Crystal & Space group & Functional & E$_{surf}$ [J/m²] \\
\hline
Fe$_2$NiB(121) & Pnma & r2SCAN & 2.53 \\